DFT results

ordered InP0.375As0.125Sb0.5 (Pm); HSE12; calculated energy gap between occupied and unoccupied states: 0.095 eV
AlIn6As6Sb (R3m), neutral missing arsenic atom (v_As) (site 2 of 6), 42-site supercell; DFT (PBEsol) (remark: doubtful: it relaxed to a cell whose proportions differ from the given one's by over 8%); calculated energy gap between occupied and unoccupied states: 0.000 eV
WMoSSe2Te (P3m1), Sb substituting for Se (site 2 of 4), 1 in 12; r2SCAN+D3(BJ)-ATM; calculated energy gap between occupied and unoccupied states: 0.000 eV
Se (P212121), neutral interstitial lithium atom (Li_i), 32-site supercell; rVV10; calculated energy gap between occupied and unoccupied states: 0.000 eV
antiferrodistortive TiSrO3, substitutional iridium impurity at the titanium site (Ir_Ti), substituted fraction x = 1/8; HISS; calculated energy gap between occupied and unoccupied states: 2.072 eV; net spin magnetic moment per cell: 1 Bohr magnetons; maximum spin magnetic moment on a single atom: 0.588 Bohr magnetons
GaAlPSb (Pm); BLYP; calculated energy gap between occupied and unoccupied states: 0.059 eV
CrCaF6 (R-3), substitutional zinc impurity at the calcium site (Zn_Ca), substituted fraction x = 1/4; r2SCANh; calculated energy gap between occupied and unoccupied states: 2.184 eV; net spin magnetic moment per cell: 8 Bohr magnetons; maximum spin magnetic moment on a single atom: 1.740 Bohr magnetons
Bi2SrO4 (C2/m), substitutional cadmium impurity at the bismuth site (Cd_Bi) (site 1 of 2), substituted fraction x = 1/8; DD-RSH-CAM; calculated energy gap between occupied and unoccupied states: 3.180 eV; net spin magnetic moment per cell: 1 Bohr magnetons; maximum spin magnetic moment on a single atom: 0.795 Bohr magnetons
ordered Sn0.0625Ge0.9375 (R3m); OFR2; calculated energy gap between occupied and unoccupied states: 0.000 eV
antifluorite Mg2Ge (Fm-3m); TPSS; calculated energy gap between occupied and unoccupied states: 0.070 eV
La4P3Sb (Pmmm); r2SCAN meta-GGA (remark: doubtful: the k-points may have missed a band edge, or a crossing of bands); calculated energy gap between occupied and unoccupied states: 0.000 eV
In7GaP4As4 (R3m), neutral P interstitial, 48-atom cell; DFT (PBEsol); calculated energy gap between occupied and unoccupied states: 0.000 eV
Cu2Mg2Ba3Sb4 (P-3m1), substitutional strontium impurity at the barium site (Sr_Ba) (12-fold site), substituted fraction x = 1/12; rev-vdW-DF2; calculated energy gap between occupied and unoccupied states: 0.131 eV
ordered Sn0.8Ge0.2S0.8Se1.2 (P1), substitutional gallium impurity at the tin site (Ga_Sn) (site 4 of 4), substituted fraction x = 1/8; HSE06+D3(BJ); calculated energy gap between occupied and unoccupied states: 0.000 eV
PtSn3S4Se4 (P3m1); rVV10; calculated energy gap between occupied and unoccupied states: 0.174 eV
FeSi-type RuSi (P213), Lu substituting for Ru, 1 in 16; DFT-LDA; calculated energy gap between occupied and unoccupied states: 0.000 eV
In2Al2BAs5 (R3m), neutral In vacancy (site 1 of 2), 40-atom cell; DFT (PBEsol) (remark: doubtful: the moment doesn't fit the electron count, so bands are partly filled on this k-mesh); calculated energy gap between occupied and unoccupied states: 0.000 eV
MnBaS2O8 (R-3), neutral native manganese interstitial (Mn_i), 36-site supercell; r2SCAN meta-GGA (remark: doubtful: two programs disagree under PBEsol); calculated energy gap between occupied and unoccupied states: 1.736 eV
Sn3HfS2Se6 (P2/m); vdW-DF2; calculated energy gap between occupied and unoccupied states: 0.000 eV
PtSnS2Se2 (C2); r2SCAN meta-GGA; calculated energy gap between occupied and unoccupied states: 0.016 eV
CuSiO3 (Pmma), Ti substituting for Si, 25% Ti; DFT-LDA (remark: not the ground state); calculated energy gap between occupied and unoccupied states: 0.090 eV
NaCl-type CdSe, substitutional antimony impurity at the selenium site (Sb_Se), substituted fraction x = 1/27; r2SCAN+D3(BJ); calculated energy gap between occupied and unoccupied states: 0.000 eV
ordered Ge0.25Si0.75 (Pmmn), neutral missing silicon atom (v_Si) (next to 2 Ge and 2 Si), 32-site supercell; r2SCAN+rVV10; calculated energy gap between occupied and unoccupied states: 0.000 eV
cinnabar CdTe (P3121), Bi substituting for Te, 1 in 12; DFT (PBEsol); calculated energy gap between occupied and unoccupied states: 0.000 eV
InTe (I4/mcm), substitutional strontium impurity at the indium site (Sr_In) (4-fold site), substituted fraction x = 1/16; HSE06 hybrid DFT; calculated energy gap between occupied and unoccupied states: 0.000 eV
ordered Sn0.2Ge0.8S0.8Se0.2 (Cm), neutral missing germanium atom (v_Ge) (site 1 of 4), 30-site supercell; DFT (PBEsol); calculated energy gap between occupied and unoccupied states: 0.000 eV
ordered Sn0.0625Ge0.75Si0.1875 (Pm); DFT-LDA; calculated energy gap between occupied and unoccupied states: 0.000 eV
Ga3In4P3As4 (Cm), neutral gallium-on-arsenic antisite (Ga_As) (site 1 of 4), 42-site supercell; WC; calculated energy gap between occupied and unoccupied states: 0.000 eV
AlInSc4N6 (P3m1), substitutional carbon impurity at the nitrogen site (C_N) (site 1 of 6), substituted fraction x = 1/24; HSE06 hybrid DFT; calculated energy gap between occupied and unoccupied states: 0.000 eV
ordered Ge0.875Si0.125 (Pm), neutral missing germanium atom (v_Ge) (site 1 of 14), 32-site supercell; HISS (remark: doubtful: the moment doesn't fit the electron count, so bands are partly filled on this k-mesh); calculated energy gap between occupied and unoccupied states: 0.000 eV; net spin magnetic moment per cell: 0.755 Bohr magnetons; maximum spin magnetic moment on a single atom: 0.137 Bohr magnetons
Mg4KSb3 (P4/mmm), neutral antimony-on-magnesium antisite (Sb_Mg), 32-site supercell; v2-sregTM; calculated energy gap between occupied and unoccupied states: 0.000 eV
MnLiPO5 (P-1), substitutional silicon impurity at the phosphorus site (Si_P), substituted fraction x = 1/4; DFT (PBEsol); calculated energy gap between occupied and unoccupied states: 0.046 eV